SrNiF₄, (010) film, thickness: approx. 7 Å, indexing: ordered cell, substitution: Br for outermost F; HSE12s; electron affinity χ 2.83 eV
monoclinic CaTl₂Br₄(001) slab (C2/m), thickness t = 15.8 Å; GGA-PBEsol; E_vac − E_VBM 6.10 eV
tetragonal ZnAl (P4/mmm); r²SCAN; mean density of states in a window of roughly ±0.4 eV centred on E_F 0.307 states/eV per atom
Sr2YTaO6 (P21/c), Ru substituting for Ta, 1 in 4; r²SCAN; net spin magnetisation per cell 3 μ_B
hexagonal PdWP₂ (P6₃/mmc), C-on-P substitution, site fraction 1/16; TM (remark: doubtful: it includes the strain energy of another functional's geometry); ΔE_sub 1.95 eV
orthorhombic Ti₂Ru(110) slab (Cmcm), thickness t = 8.9 Å; HISS; computed VBM–CBM gap 0.00 eV
orthorhombic Hf₂FePdCu₂Al₂ (Pmm2), neutral Cu-on-Hf antisite, 32-atom supercell, elemental reference states; r²SCAN; E_form 1.56 eV
monoclinic Cr₅S₈ (C2/m); GGA-PBEsol (remark: not the ground state); mean density of states in a window of roughly ±0.4 eV centred on E_F 0.469 states/eV per atom; spin polarization near E_F 40.04 %; maximum site-projected spin moment 2.475 μ_B